DFT (r2SCAN) run on hafnium nitride HfN (Fm3̄m), interstitial argon (Arᵢ) diffusion, at the highest saddle point of the 3D migration path, Ar with 4 N and 6 Hf neighbors and host N off-site, while at the energy minimum Ar displaces one N and sits on its site (remark: rough, from a coarse k-mesh) finished: relaxation volume = 23.6 Å³
DFT (r2SCAN) run on Si(100)-(2×1):H surface (initially one H per dimer atom) with HF added at a coverage of 1.7 nm⁻², recoil ejection of H from the surface, momentum imparted along the outward normal to the topmost atom, H, held to the surface by 1 H-Si bond, 1.18 nm² surface cell at 0 K (remark: this method missed its lab check on differences between elements' cohesive energies) finished: frozen-atom removal energy (to take neutral H far away with every atom frozen) = 3.51 eV
hybrid DFT (HSE06) run on monoclinic HfO₂ (P2₁/c), sulfur incorporated on the oxygen sublattice neighboring nitrogen incorporated on the oxygen sublattice, charge 0, spin 1/2, on the O site with 4 Hf at a mean 2.20 Å and the O site with 3 Hf at a mean 2.08 Å, about C1 symmetry, nucleus: Hf with 6 O at 2.04 to 2.27 Å and 1 S at 2.43 Å, 4.15 Å from the atom with the most spin (remark: this charge is never the stable one; the isotropic part lacks core polarization) finished: isotropic ¹⁷⁷Hf hyperfine coupling a = 15.7 MHz, axial ¹⁷⁷Hf hyperfine coupling b (A∥ = a + 2b) = 1.75 MHz
ωB97M-V/SMD//B3LYP-D4 run on the aqueous cleavage of the Ti-N bond of Ti(NH2)3-NHTi(NH2)3 (a cluster model of a nitrogen-rich nitride of Ti) by HO2⁻ (keeping its O-O bond), 3 further explicit waters, etchant at 1 mol/L, a path on which the metal first binds the new group (remark: this method missed its lab check; includes the metal's uptake of water; the metal may hold too few waters; forms with a further bridge, which can be much lower, were left out) finished: electronic energy of the third intermediate relative to the separated reactants (with the bond whole and a new group other than water on the metal) = -461.4 kJ/mol, electronic energy of the fourth intermediate relative to the separated reactants (with the bond whole and a new group other than water on the metal) = -533.8 kJ/mol, electronic energy of the fourth transition state relative to the separated reactants (Ti-N breaks) = -482.5 kJ/mol, electronic energy of the product complex relative to the separated reactants = -512.3 kJ/mol
DFT (r2SCAN) run on O_i in a-In-Ga-Zn-O (In:Ga:Zn = 1:1:2), at a site where it rests at charge 0 as a peroxide ion, with O bonded to In at 2.17 Å, Zn at 2.25 Å, In at 2.31 Å, and O bonded to Zn at 1.95 Å, In at 2.12 Å (remark: a learned potential made the glass; not checked against measurements, and a related check on crystals missed; a single hole may be bound too weakly; one site in one model) finished: effective correlation energy U = 0.33 eV
r2SCAN+rVV10//rev-vdW-DF2 run on the reaction SiH2I2* → SiHI2* + H* on Ni-terminated δ-Ni2Si(100) (axes b < a < c) precovered with 22.9 Ni per nm², 1.05 nm² cell (remark: the same calculation in rev-vdW-DF2 missed its lab check on clean surfaces' barriers; may include the slab's own magnetism; an adsorbed state may be short-lived; the saddle is mainly another motion than the bond's breaking; further bonds break past the saddle) finished: reverse activation barrier from the separately adsorbed products = 2.07 eV
DFT (r2SCAN) run on IrAl (Pm-3m), He migration by the interstitial mechanism, at the highest saddle for diffusion in three dimensions, He next to 2 Al and 2 Ir (remark: the real crystal is probably full of vacancies, unlike this ideal one) finished: vibrational energy ħω of He in the fixed host (lower of two modes across the path) = 72 meV, vibrational energy ħω of He in the fixed host (higher of two modes across the path) = 76 meV
ωB97X-D3(BJ) run on transition state of the gas-phase addition Nb((CH3)3CN)(N(CH3)2)3 + BCl3 → Nb(BCl2NC(CH3)3)(N(CH3)2)3Cl, reaction step 1 of 2 on the singlet potential energy surface finished: magnitude of the imaginary frequency = 133 cm-1, total Hirshfeld charge on the first reactant's atoms = -0.02 e
CCSD(T)//ωB97X-D3(BJ) run on gas-phase dissociative ionization e⁻ + Ni(MeCp)H → NiH⁺ + MeCp + 2 e⁻ (remark: not checked against measurements) finished: thermochemical threshold energy at 0 K = 11.70 eV
HSE06 (relaxed in HSE06) run on substitutional Cl on the O site in amorphous In-Ga-O (In:Ga = 1:1) (remark: a learned potential made the glass; not checked against measurements; a lower hop is often missed; one hop doesn't show how mobile it is) finished: standard deviation over sites of the lowest single-hop barrier (charge +1, Cl moves to another place) = 0.64 eV
DFT (r2SCAN) run on amorphous In-Ga-Zn oxide (In:Ga:Zn = 2:3:1), Ga atom (neighbours O at 1.89, 1.91, 1.94, 1.94 and 2.19 Å; nearest metal Ga at 3.05 Å), defect-free, quenched sample 5 (remark: not checked against measurements; a learned potential made the glass) finished: initial-state Ga 1s binding-energy shift (relative to its element's mean in the defect-free film) = 0.31 eV
hybrid DFT (HSE06) run on hafnon (HfSiO₄), copper incorporated on the hafnium sublattice, charge -1, spin 1, about C2v symmetry, nucleus: O with 1 Si at 1.63 Å, 1 Cu at 1.99 Å and 1 Hf at 2.26 Å, 1.99 Å from the atom with the most spin, mean of 2 alike finished: net p spin on the atom (in its PAW sphere) = 0.094 electrons